DFT results

SnHfSi2O8 [P2/m]
functional: r²SCAN
mean distance from the Hf site to its 6 nearest neighbours: 2.057 Å